We ran r²SCANh on triclinic AgBi16Lu15O48 [P1, triclinic] and found that its net moment is 0.00 μB per atom.
When orthorhombic Be2N3Ta [Cmc21, orthorhombic] is calculated with DD-RSH-CAM with spin-orbit coupling, the theoretical band gap is 3.62 eV.
We ran HSE06 on rhombohedral CaO4U and found that its theoretical least direct gap is 4.13 eV.
When orthorhombic As2BaPt [Cmcm, orthorhombic] is calculated with r²SCAN, the net moment is 0.00 μB per atom.
When orthorhombic Ba3NTe [Cmcm, orthorhombic] is calculated with r²SCAN, the energy of formation is -1.14 eV per atom.
We ran r²SCAN+U on the (100) surface of CuB2O4 [I-4] and found that its ionization potential is 7.91 eV.
When hexagonal CTa2(21-30) surface [P63/mmc, hexagonal] is calculated with r²SCAN, the work function is 4.08 eV.
We ran r²SCAN+U on monoclinic MnO7V2 [Cc, monoclinic] and found that its energy of formation is -2.13 eV per atom.
When orthorhombic Al4BaO7 [Pnma, orthorhombic] is calculated with r²SCAN, the depth of the self-trapped hole's level is 2.72 eV and the hole self-trapping energy is 1.15 eV.
When Cu2Al2Te3Se [C2] (face: (1 0 1)) is calculated with a search for surface states (r²SCAN), the theoretical part of the gap that surface states fill is 0.57 eV, the theoretical reach of filled surface states into the gap is 0.05 eV and the theoretical reach of empty surface states into the gap is 0.52 eV.
We ran r²SCAN on orthorhombic B2Ni2VW(112) surface [Pmn21, orthorhombic] (spin polarization neglected) and found that its surface energy is 3.24 J/m².
When tetragonal Cd3HgIn8Se16 [P-42m, tetragonal] is calculated with r²SCAN+rVV10, the shear modulus is 17 GPa and the Young's modulus is 44 GPa.